DFT results

Formula, Space group, Method, K/G, v_l [km s⁻¹], v_t [km s⁻¹], Average acoustic velocity [km s⁻¹], Debye temperature [K], Amorphous limit of the lattice thermal conductivity [W m⁻¹ K⁻¹]
Ba3MnS5, I4/mcm, r2SCAN+rVV10, 1.81, 4.22, 2.38, 2.65, 264, 0.56
lanthanum cobalt scandium oxide La3Co2ScO9, "P-3m1, no. 164", r2SCAN+U, 1.63, 7.14, 4.15, 4.60, 606, 1.7